We ran ωB97M-V without VV10//ωB97X-D3(BJ) on gaseous Sn(nBu)Cl2 (name: butyldichlorotin) (remark: not checked against measurements) and found that its mean static electronic polarizability is 18.0 Å³. We ran ωB97M-V without VV10//ωB97X-D3(BJ) on gaseous SnMe4 (name: tetramethyltin) (remark: not checked against measurements) and found that its mean static electronic polarizability is 13.8 Å³. We ran ωB97M-V without VV10//ωB97X-D3(BJ) on gaseous GeH(OH)3 (name: trihydroxygermane) (remark: not checked against measurements) and found that its mean static electronic polarizability is 6.31 Å³. When gaseous W(OMe)3 (name: trimethoxotungsten) is calculated with ωB97M-V without VV10//ωB97X-D3(BJ) (remark: not checked against measurements), the mean static electronic polarizability is 16.2 Å³.